Computed values

When an unsupported 8-cation-layer Hf0.5Zr0.5O2 (100) slab cleaved from the tetragonal P42/nmc phase (3 H2O adsorbed on each side of the slab per 37 Å² cell, Hf and Zr on alternating planes, indexed to a 3.6 × 3.6 × 5.2 Å bulk cell) is calculated with one-shot HSE06 on r2SCAN+rVV10 orbitals and geometries (remark: the same calculation in r2SCAN+rVV10 missed its lab check; it may have no barrier to the lower form; rough, as the bare film leaves this phase; only metastable), the energy of adsorption on the initially bare film, per H2O (negative when energetically favoured) is -1.042 eV.
When a freestanding nanosheet of polar Pmn2_1-phase HfO2 with (101) faces and 6 cation layers (planes indexed in a 3.4 Å × 5.1 Å × 3.8 Å cell, F⁻ adsorbates (positive face) and O-site F (negative face), each at a coverage of 1 per 26 Å² cell) is calculated with r2SCAN on r2SCAN+rVV10 geometries (remark: not checked against measurements; includes the effect of the field from its faces' net charge; it may have no barrier to the lower form; rough, as the bare film leaves this phase; only metastable), the formation energy per surface charge pair from the bare film and HF, with H2O as byproduct (negative values are favorable) is -0.274 eV.